DFT-PBEsol predicts that ordered SrHf$_{0.5}$Ti$_{0.5}$O$_3$ in Amm2, #38 has an electron effective mass m* of 2.14 m_e. DFT-PBEsol gives Sc4Al3N7 in Immm (+2.4% biaxial strain in the (001) plane, other dimensions held) an electron effective mass m* of 0.41 m_e. DFT (LDA) predicts that Mg5SnO6 in Cm has an electron effective mass m* of 0.58 m_e. vdW-DF-cx gives ordered SnS$_{0.25}$Se$_{0.75}$ in Pm, #6 an electron effective mass m* of 0.15 m_e. DFT-PBEsol gives lutetium tantalate (LuTaO$_4$) in P-4m2, #115 (remark: doubtful) an electron effective mass m* of 0.64 m_e. mBJ gives ScGaO$_3$ in P6$_3$/mmc, #194 an electron effective mass m* of 0.48 m_e. DFT-PBEsol gives ordered LiTa$_{0.5}$Nb$_{0.5}$O$_3$ in R-3, #148 an electron effective mass m* of 0.60 m_e. revPBE predicts that LaYAl2O6 in R32 (-1% biaxial strain in the (0001) plane) has an electron effective mass m* of 1.22 m_e. r2SCAN+rVV10 predicts that Cu$_2$TiP$_2$Cl$_2$ in Fmm2, #42 (remark: doubtful: the gap is so narrow that the bands may be inverted) has an electron effective mass m* of 1.57 m_e. DFT-r2SCAN gives magnesium chromite (MgCr$_2$O$_4$) in I4$_1$/amd, #141 an electron effective mass m* of 0.93 m_e. DFT-PBEsol gives Ti$_2$Si$_3$C$_5$ in R3m, #160 (ε = +1.6% along [1-100], all other strain components zero) (remark: doubtful) an electron effective mass m* of 0.71 m_e. RPBE+D3 predicts that defect chalcopyrite CdAl$_2$Te$_4$ ((001) biaxial strain, ε$_∥$ = +3%, ε$_⊥$ = 0) has an electron effective mass m* of 0.20 m_e.